Calculated properties

Crystal  Space group  Theory  ion-clamped dielectric constant (r²SCAN)
CdAlSbS  R3m  DFT-r2SCAN  7.62
yttrium orthosilicate  C2/c  DFT-r2SCAN  3.15
Ba3Sb2O8  R-3m  DFT-r2SCAN  3.48
CuGa3As2Se2  P-4m2  DFT-r2SCAN  11.43
CaHf(BO3)2  R-3  DFT-r2SCAN  3.19
gasparite-(La) (lanthanum arsenate)  -  DFT-r2SCAN  3.61
TlYP2Se6  P21  DFT-r2SCAN  7.05
La2ZnO4  Pnma  DFT-r2SCAN  3.88
CuAlSnSe4  I-4  DFT-r2SCAN  8.06
Cd2AuAlS4  Fmm2  DFT-r2SCAN  5.60
BaSiO3  P21/c  DFT-r2SCAN  2.95
Sr4HfO6  R-3c  DFT-r2SCAN  3.69
BaZnOTe  P63mc  DFT-r2SCAN  5.53
wurtzite-stannite copper cadmium germanium selenide  -  DFT-r2SCAN  11.01
Mg4Nb2O9  P-3c1  DFT-r2SCAN  3.80
AsS2  P21  DFT-r2SCAN  7.40
K2GeAs2  Ibam  DFT-r2SCAN  6.09
CuBe2GaTe4  I-42m  DFT-r2SCAN  8.68
Sr2SF2  P-3m1  DFT-r2SCAN  3.03
sodium yttrium pyrophosphate  P21/m  DFT-r2SCAN  2.44
LiGaSe2  Pna21  DFT-r2SCAN  5.28
Zn2VN3  Cmc21  DFT-r2SCAN  8.07
Cu2CdSiTeSe3  Cm  DFT-r2SCAN  9.11
olivine-type Cd2GeO4  Pnma  DFT-r2SCAN  3.84